Calculated properties

Hf3Sb (P1, no. 1), Sb-site Bi (Bi(Sb)), on 1 of 8 sublattice sites by HSE06 hybrid DFT → D(E) averaged from about 0.4 eV below to about 0.4 eV above EF 0.467 states/eV per atom
MgYIn (P-62m, no. 189) by HSE06 hybrid DFT → D(E) averaged from about 0.4 eV below to about 0.4 eV above EF 0.204 states/eV per atom
TaSi3C4 (Amm2) by HSE06 hybrid DFT → D(E) averaged from about 0.4 eV below to about 0.4 eV above EF 0.205 states/eV per atom
MnFeCo2 (P4/mmm, no. 123) by DFT (PBEsol) → D(E) averaged from about 0.4 eV below to about 0.4 eV above EF 0.683 states/eV per atom, spin polarization P close to the Fermi level 33.01 %, G_VRH 118.1 GPa, VRH-averaged elastic modulus E 300.5 GPa, elastic stiffness coefficient c11 393.3 GPa, elastic stiffness coefficient c12 106.1 GPa